DFT results

Q: What does r2SCAN give for an O atom (bonded to 1 In and 2 Ga; 3.07 Å from the defect) at interstitial H (charge -1; as H on metal; nearest metals In at 1.8 Å, In at 3.0 Å, Ga at 3.1 Å, Ga at 3.2 Å and Ga at 3.2 Å) in amorphous In-Ga-Zn-O (In:Ga:Zn = 1:4:1) (remark: such values missed their lab check; a learned potential made the glass; usually not the lowest form at this charge; includes a lasting rearrangement of the glass)?
A: The nuclear quadrupole coupling constant C_Q of ¹⁷O is 5.18 MHz and the asymmetry parameter η of the electric field gradient tensor is 0.10.

Task: estimate the LAK on r2SCAN geometries result for an O atom (bonded to 4 In; 2.90 Å from the defect) at interstitial H (charge +1; as a hydroxyl; nearest metals Zn at 2.3 Å, In at 2.4 Å, In at 2.4 Å, In at 2.6 Å and In at 3.7 Å) in amorphous indium zinc oxide with an atomic In:Zn ratio of 5:1 (remark: such values missed their lab check; a learned potential made the glass).
Answer: nuclear quadrupole coupling constant C_Q of ¹⁷O -1.20 MHz

Task: estimate the HSE06 on r2SCAN geometries result for an O atom (bonded to 3 In and 1 Zn; 2.60 Å from the defect) at interstitial H (charge +1; as a hydroxyl; nearest metals Ga at 2.5 Å, Zn at 2.6 Å, In at 3.0 Å, Zn at 3.0 Å and Zn at 3.1 Å) in amorphous In-Ga-Zn-O (In:Ga:Zn = 1:3:6) (remark: such values missed their lab check; a learned potential made the glass).
Answer: nuclear quadrupole coupling constant C_Q of ¹⁷O 3.81 MHz

Task: estimate the LAK on r2SCAN geometries result for an O atom (bonded to 2 In, 1 Ga and 1 Zn; 3.10 Å from the defect) at an O vacancy holding one H (charge +1; as H on metal; the missing O was bonded to 2 In and 2 Ga; nearest metals Ga at 1.9 Å, In at 2.3 Å, Ga at 2.5 Å, In at 2.8 Å and Ga at 3.6 Å) in amorphous In-Ga-Zn-O (In:Ga:Zn = 2:3:1) (remark: such values missed their lab check; a learned potential made the glass).
Answer: nuclear quadrupole coupling constant C_Q of ¹⁷O -2.16 MHz

Task: estimate the HSE06 on r2SCAN geometries result for an O atom (bonded to 3 Zn; to 4 Zn without the defect; 1.66 Å from the defect) at interstitial H (charge +1; as a hydroxyl; nearest metals Zn at 2.3 Å, Zn at 2.5 Å, In at 2.6 Å, In at 2.9 Å and Zn at 2.9 Å) in amorphous indium zinc oxide with an atomic In:Zn ratio of 1:3 (remark: such values missed their lab check; a learned potential made the glass; includes a lasting rearrangement of the glass).
Answer: nuclear quadrupole coupling constant C_Q of ¹⁷O 3.88 MHz

Q: What does LAK on r2SCAN geometries give for an O atom (bonded to 2 In and 1 Ga; 2.84 Å from the defect) at an O vacancy (charge 0; the missing O was bonded to 3 In and 1 Zn; nearest metals Zn at 1.5 Å, In at 2.1 Å, In at 2.1 Å, In at 2.6 Å and In at 3.5 Å) in amorphous In-Ga-Zn-O (In:Ga:Zn = 2:1:1) (remark: such values missed their lab check; a learned potential made the glass; it may ionize in a larger cell)?
A: The nuclear quadrupole coupling constant C_Q of ¹⁷O is 4.40 MHz.

Task: estimate the r2SCAN result for an O atom (bonded to 2 Ga and 1 Zn; 3.01 Å from the defect) at an O vacancy with one H 4.0 Å away (charge -1; as H on metal; the missing O was bonded to 2 In and 1 Ga; the metals nearest to the vacant site are Zn at 1.7 Å, In at 2.0 Å, In at 2.5 Å, Zn at 3.0 Å and Ga at 3.5 Å) in amorphous InGaZnO4 (cooled at 270 K/ps) (remark: such values missed their lab check; a learned potential made the glass; it may ionize in a larger cell; metals trap two of the electrons, and in HSE06 such forms are almost never as stable as charge +1; the sign means little, as η is near 1).
Answer: nuclear quadrupole coupling constant C_Q of ¹⁷O 3.12 MHz and asymmetry parameter η of the electric field gradient tensor 0.96

Task: estimate the LAK on r2SCAN geometries result for an O atom (of a hydroxyl; neighbours In at 2.23 Å (which has 6 O), In at 2.38 Å (5 O), In at 2.59 Å (5 O); H at 0.986 Å; 0.99 Å from the defect) at interstitial H (charge -1; as a hydroxyl; nearest metals In at 2.5 Å, In at 2.6 Å, In at 2.8 Å, In at 2.9 Å and In at 3.0 Å) in In2O3 with an amorphous structure (remark: such values missed their lab check; a learned potential made the glass; it may ionize in a larger cell; metals trap two of the electrons, and in HSE06 such forms are almost never as stable as charge +1; includes a lasting rearrangement of the glass).
Answer: nuclear quadrupole coupling constant C_Q of ¹⁷O -5.52 MHz and asymmetry parameter η of the electric field gradient tensor 0.37

Q: What does LAK on r2SCAN geometries give for an O atom (bonded to 1 In and 2 Ga at 1.86 to 2.17 Å) in amorphous indium gallium oxide with an atomic In:Ga ratio of 1:1 (quenched structure 5, no defects) (remark: such values missed their lab check; a learned potential made the glass)?
A: The nuclear quadrupole coupling constant C_Q of ¹⁷O is 4.17 MHz.

Q: What does HSE06 on r2SCAN geometries give for an O atom (bonded to 1 In and 3 Zn; 2.50 Å from the defect) at interstitial H (charge -1; as a hydroxyl; nearest metals Zn at 2.5 Å, In at 2.8 Å, Zn at 2.9 Å, Zn at 3.1 Å and In at 3.1 Å) in amorphous indium zinc oxide with an atomic In:Zn ratio of 1:2 (remark: such values missed their lab check; a learned potential made the glass; it may ionize in a larger cell; metals trap two of the electrons, and in HSE06 such forms are almost never as stable as charge +1)?
A: The nuclear quadrupole coupling constant C_Q of ¹⁷O is 4.71 MHz.

Task: estimate the r2SCAN result for an O atom (bonded to 3 Ga; 3.45 Å from the defect) at interstitial H (charge +1; as a hydroxyl; nearest metals Ga at 2.5 Å, In at 2.7 Å, In at 3.0 Å, Zn at 3.0 Å and Ga at 3.1 Å) in amorphous In-Ga-Zn-O (In:Ga:Zn = 1:2:1) (remark: such values missed their lab check; a learned potential made the glass).
Answer: nuclear quadrupole coupling constant C_Q of ¹⁷O 4.78 MHz and asymmetry parameter η of the electric field gradient tensor 0.30

Task: estimate the LAK on r2SCAN geometries result for an O atom (bonded to 3 In and 1 Zn; 3.61 Å from the defect) at an O vacancy (charge +2; the missing O was bonded to 1 In and 3 Zn; nearest metals Zn at 2.2 Å, In at 2.2 Å, Zn at 2.3 Å, Zn at 2.3 Å and In at 2.8 Å) in amorphous In-Ga-Zn-O (In:Ga:Zn = 5:1:3) (remark: such values missed their lab check; a learned potential made the glass).
Answer: nuclear quadrupole coupling constant C_Q of ¹⁷O 2.10 MHz